Simulation summary

| formula | symmetry | functional | width of hyperbolic range [eV] | mean interband ε2 from 800 to 2500 nm |
|---|---|---|---|---|
| ordered Mg0.25Zn0.75 | R-3m, No. 166 | r2SCAN meta-GGA | 0.00 | 65 |